DFT results

Task: estimate the RPBE on rescaled r²SCAN geometries result for the V_W–B complex in tungsten mononitride (WN) (space group Pm-3m, no. 221) (B adjacent to 3 N) (remark: not checked against measurements).
Answer: binding energy of interstitial B to the vacancy (positive if they attract, without zero-point energy) 0.78 eV and binding energy of interstitial B to the vacancy (positive if they attract, with zero-point energy from r2SCAN) 0.78 eV

Q: What does RPBE on rescaled r²SCAN geometries give for the V_Hf–B complex in hafnium(IV) carbide (HfC) (space group Fm-3m, no. 225) (B adjacent to 4 C, with C of the host shifted off the regular lattice sites) (remark: not checked against measurements; the lone vacancy reconstructs, with host C displaced off the lattice sites)?
A: The binding energy of interstitial B to the vacancy (positive if they attract, without zero-point energy) is 4.60 eV and the binding energy of interstitial B to the vacancy (positive if they attract, with zero-point energy from r2SCAN) is 4.63 eV.